Computed values

| Crystal | Space group | Theory | Result | observed |
|---|---|---|---|---|
| Zr2CP | P4/mmm | PBEsol | V/N 15 Å^3/atom | - |
| hexagonal yttrium monoaluminate | - | PBE | crystal density 4.536 g/cm3; mean nearest-neighbor separation 1.946 angstrom; a-axis lattice constant 3.476 angstrom; c 11.47 angstrom; mean bond length between the Al site and its 5 nearest neighbours 1.932 angstrom | a = 3.678, c = 10.52 Å (hexagonal); YAlO3 (orthorhombic perovskite, Pnma): density 5.35 g/cm³ |